formula & space group & case & functional & remark & result \\
\hline
SiO$_{2}$/4H-SiC (polar faces) & - & Si atom (bonded to 4 C at 1.73 to 1.95 Å; 2.8 Å from the defect's centre; 3.7 Å into the 4H-SiC from the interface at the Si face (0001) of 4H-SiC) at a Si vacancy (charge +2; 5.8 Å into the 4H-SiC from the interface at the Si face (0001) of 4H-SiC) in a stack & PBEsol ΔSCF on HSE06 geometries & atoms' shifts narrowly missed their lab check; one small model of the interface; atoms move off their sites; the frozen core made Si's shifts 12% too large in test molecules & E$_{B}$(Si 2p, with defect) − E$_{B}$(Si 2p, same atom without defect) 1.07 eV; Si 2p ΔBE, initial-state part (with defect minus without, same atom) 1.24 eV; final-state relaxation contribution to the Si 2p BE shift vs. the same atom with no defect -0.17 eV \\
Si(001) with an overlayer of SiO$_{2}$ (model 3) & - & Si atom (bonded to 1 H at 1.49 Å and 3 Si at 2.32 to 2.33 Å; bonded to the added H; 2.0 Å into the Si from the interface) at a Si vacancy with added H (charge -1; 3.0 Å into the Si from the interface) in a stack & r2SCAN ΔSCF on HSE06 geometries & atoms' shifts narrowly missed their lab check; one small model of the interface; atoms move off their sites; the frozen core made Si's shifts 12% too large in test molecules & E$_{B}$(Si 2p, with defect) − E$_{B}$(Si 2p, same atom without defect) -0.35 eV \\
SiO$_{2}$ on Si$_{0.75}$Ge$_{0.25}$(001) biaxially strained to the Si lattice constant & - & Si atom (bonded to 3 Si at 2.35 to 2.55 Å and 1 Ge at 2.47 Å; 2.1 Å from the defect's centre; 7.8 Å into the Si0.75Ge0.25 from the interface) at a Si vacancy (charge -2; 8.9 Å into the Si0.75Ge0.25 from the interface) in a stack & HSE06 ΔSCF & atoms' shifts narrowly missed their lab check; one small model of the interface; the alloy is an ordered stand-in; the frozen core made Si's shifts 12% too large in test molecules & E$_{B}$(Si 2p) − ⟨E$_{B}$⟩(Si 2p inside defect-free Si$_{0.75}$Ge$_{0.25}$) -0.87 eV \\
SiO$_{2}$ layer on the (1$\bar{1}$00) surface of GaN & - & Si atom (bonded to 1 H at 1.44 Å and 3 O at 1.58 to 1.63 Å; bonded to the added H; 1.9 Å into the amorphous SiO2 from the interface) at an N vacancy with added 2 H (charge +1; 0.3 Å into the amorphous SiO2 from the interface) in a stack & r2SCAN ΔSCF on HSE06 geometries & atoms' shifts narrowly missed their lab check; one small model of the interface; atoms move off their sites; a lower structure may be missing; the frozen core made Si's shifts 12% too large in test molecules & Si 2p chemical shift from the average binding energy in the bulk-like region of the amorphous SiO$_{2}$ in the absence of the defect -0.24 eV \\
amorphous SiO2 on amorphous InGaZnO4 & - & Si atom (bonded to 3 O at 1.62 to 1.65 Å and 1 Si at 2.39 Å; 1.3 Å from the defect's centre; 3.8 Å into the amorphous SiO2 from the interface) at an O vacancy (charge 0; 3.2 Å into the amorphous SiO2 from the interface) in a stack & r2SCAN ΔSCF on HSE06 geometries & atoms' shifts narrowly missed their lab check; one small model of the interface; the frozen core made Si's shifts 12% too large in test molecules & Si 2p chemical shift from the average binding energy in the bulk-like region of the amorphous SiO$_{2}$ in the absence of the defect -0.95 eV \\
HfSiO$_{4}$ on (001)-oriented Si & - & Si atom (bonded to 1 O at 1.67 Å, 2 Si at 2.36 to 2.37 Å and 1 Hf at 2.79 Å; 1.3 Å from the defect's centre; 0.4 Å into the Si from the interface) at an O vacancy (charge 0; 0.4 Å into the amorphous HfSiO4 from the interface) in a stack & r2SCAN ΔSCF on HSE06 geometries & atoms' shifts narrowly missed their lab check; one small model of the interface; the frozen core made Si's shifts 12% too large in test molecules & BE(Si 2p) − mean BE(Si 2p inside defect-free Si) 0.29 eV \\
4H-SiC & P63mc & Be on Si's site next to O on C's site, 4H polytype, charge 0, on the C site with 4 Si at 1.88 to 1.90 Å and the Si site with 4 C at 1.88 to 1.89 Å, atom: Si with 3 C at 1.85 to 1.86 Å and 1 O at 1.86 Å, 1.9 Å from the defect & HSE06 ΔSCF on r2SCAN geometries & such values missed their lab check; the frozen core may make Si's shifts 10 to 20% too large & ΔE$_{B}$(Si 2p) relative to the same site in the perfect lattice 1.16 eV; Si 2p core-level binding energy shift relative to the average over Si sites in the perfect crystal 1.14 eV \\